DFT results

| formula | symmetry | system | theory | remark | result |
|---|---|---|---|---|---|
| AgAlS2 | R-3m, No. 166 | silver-site copper (Cu_Ag), dopant: Cu, 14.3% | HSE06 | - | cell length a 3.541 angstrom; unit-cell parameter c 21.66 angstrom; average bond length at the dopant site (2 nearest neighbors) 2.204 angstrom; ΔV_atom/V_atom -0.810 % |
| Ti2In5 | P4/mbm | (100) surface, 14.9 Å film | LDA | - | work function Φ 3.8 eV |
| IrCo2Ga | F-43m | - | r2SCAN+rVV10 | doubtful: it includes the strain energy of another functional's geometry | ΔEf -0.2 eV per atom |
| In3Rh2 | P-3m1, No. 164 | (0001) face, slab thickness = 16.4 Å | HSE06 | - | computed band gap Eg 0.0 eV |
| Ca2CoTeO6 | P21/c | neutral Ca-on-Co antisite, 40-atom cell, from the pure elements | r2SCAN+rVV10 | - | formation energy -4.2 eV |
| Nb2Ti3 | I4/mmm, No. 139 | (001) face, slab thickness = 14.5 Å | r2SCAN+D3(BJ) | - | DOS within ~0.2 eV of EF 1.657 states/eV per atom |
| GeSeTe3Zr | Cmc2_1, No. 36 | two-dimensional crystal, 2L | HSE06+D3 | - | computed Eg (direct) 1.421 eV |
| AuPd8Sn6 | R-3, No. 148 | (11-20) face, slab thickness = 7.8 Å | BEEF-vdW | - | work function Φ 4.6 eV |
| Ge4Ni4TiZr2 | Immm, No. 71 | - | PBEsol | - | ΔEf -0.7 eV per atom |
| PdSbSr | - | thin film exposing the (11-20) face, approximately 9 Å thick, indexed in the ordered unit cell, with P on the outermost Sb sites | HSE06 | - | work function Φ 3.4 eV |
| Pd9Y2Zr | P4/mmm, No. 123 | neutral yttrium self-interstitial (Y_i), supercell of 24 atoms | r2SCAN | - | displacement d_max of the most displaced host atom 1.130 angstrom |
| CGaV2 | P6_3/mmc, No. 194 | gallium-site silicon (Si_Ga), site fraction 1/8 | r2SCAN | - | DOS within ~0.4 eV of EF 0.560 states/eV per atom |
| InSiTe3 | P-31m, No. 162 | - | r2SCAN+D4 | - | orientationally averaged effective hole mass (harmonic average) 0.406 m_0 |
| Bi2Ca3Sb | P6_3/mcm, No. 193 | (10-10) face, slab thickness = 21.5 Å | PBEsol | - | computed band gap Eg 0.0 eV |
| BCu2Rh4Sc2 | I4/mmm, No. 139 | neutral scandium-on-rhodium antisite defect (Sc_Rh), supercell of 36 atoms | PBEsol | - | DOS within ~0.4 eV of EF 0.280 states/eV per atom |
| Ga2SeS | - | Bi substituting for Se in a sheet, 1 in 8 | r2SCAN+D4 | - | computed largest spacing between adjacent energy levels near the Fermi level 1.376 eV; computed HOMO-LUMO gap 0.308 eV |